Simulation summary

| compound | symmetry | method | result |
|---|---|---|---|
| Mn2Zr2CGe2 | I4/mmm | MS0 | magnetic moment per atom 0.79 Bohr magnetons per atom |
| Fe₂Si₃Ti | Cmmm, no. 65 | HSE12s | calculated energy band gap 0.00 eV |